{"formula": "Fm-3m YP(100) on F-43m GaP(110)", "xc": "r²SCAN+rVV10 with HSE06 band edges", "remark": "this method failed a lab check: a barrier's change between two metals on one substrate", "φ_Bn [eV]": 1.05, "φ_Bp [eV]": 1.16}
{"formula": "Li2HfO3", "sg": "C2/c", "xc": "HSE06", "calculated E_g [eV]": 6.02}
{"formula": "tetragonal In(101) grown on cubic ZnTe(110)", "xc": "r²SCAN+rVV10", "closest atomic contact across the interface [Å]": 2.68, "dipole-induced potential shift at the interface [eV]": -0.515}
{"formula": "Ba3O5Ti", "sg": "I4/mcm", "xc": "r2SCAN", "G-modulus [GPa]": 38, "modulus of elasticity in tension [GPa]": 98}
{"formula": "film of hexagonal Nb2GaC(0001) on hexagonal AlN(0001)B, lattice match 2", "xc": "r²SCAN+rVV10 with HSE06 band edges", "remark": "this method failed a lab check: a barrier's change between two metals on one substrate", "φ_Bn [eV]": 1.26, "φ_Bp [eV]": 4.38}
{"formula": "cubic KF(100)/tetragonal Ba2ZrO4(001) interface", "xc": "r²SCAN+rVV10 with HSE06 band edges", "hole barrier from KF into Ba2ZrO4 [eV]": -3.52, "electron barrier from Ba2ZrO4 into KF [eV]": 0.269}
{"formula": "BeW2", "sg": "I4/mcm", "case": "partner: MgO(001), face: (0 0 1)", "xc": "a learned potential, on a structure that it relaxed and DFT didn't", "work of adhesion W_ad with MgO(001) from a machine-learning potential (structure relaxed with that potential, not DFT) [J/m2]": 1.63}
{"formula": "cubic Au(111) grown on InSe(0001) [P-6m2], lattice match 2", "xc": "r²SCAN+rVV10", "remark": "this method failed a lab check: work of separation", "work of separation (WoS) [J/m2]": 0.595}
{"formula": "Cu(111) coating on Ti2N(101)", "xc": "r²SCAN+rVV10", "interfacial cleavage energy [J/m2]": 2.84, "interfacial work of adhesion (bounded above by 2γ of the metal) [J/m2]": 2.84, "wetting angle [degrees]": 57.7, "interfacial separation [Å]": 2.06}
{"formula": "cubic NaCl(100)/cubic CdS(100) interface", "xc": "r²SCAN+rVV10 with HSE06 band edges", "hole barrier from NaCl into CdS [eV]": -1.76, "electron barrier from CdS into NaCl [eV]": 2.81}
{"formula": "Fm-3m KF(100) on R-3m Sr3P2O8(01-12)", "xc": "r²SCAN+rVV10 with HSE06 band edges", "hole barrier from KF into Sr3P2O8 [eV]": -1.72, "electron barrier from Sr3P2O8 into KF [eV]": -0.853}
{"formula": "InAs0.875Sb0.125/AlSb interface, pseudomorphic on GaSb(001)", "xc": "HSE06 + spin-orbit coupling", "electron barrier from InAs0.875Sb0.125 into AlSb [eV]": 1.38, "hole barrier from InAs0.875Sb0.125 into AlSb [eV]": -0.0561, "calculated bandgap of InAs0.875Sb0.125 [eV]": 0.135, "calculated bandgap of AlSb [eV]": 1.46}
{"formula": "InO6TeTl", "sg": "P321", "xc": "derived from HSE06 and from an estimate of the branch point (r²SCAN)", "shifted branch-point energy relative to the conduction band minimum [eV]": 1.360}
{"formula": "P2/c ScTaO4(010) on P2/c InTaO4(010)", "xc": "r²SCAN+rVV10", "work of separation (WoS) [J/m2]": 2.42, "closest atomic contact across the interface [Å]": 2.18, "dipole-induced potential shift at the interface [eV]": 0.0319}
{"formula": "cubic Ge(110)/orthorhombic Ca2SnO4(101) interface", "xc": "r²SCAN+rVV10 with HSE06 band edges", "hole barrier from Ge into Ca2SnO4 [eV]": 3.38, "electron barrier from Ca2SnO4 into Ge [eV]": -0.426}
{"formula": "Ba on BeTe(110)", "xc": "r2SCAN", "interfacial energy γ [J/m2]": -2.77}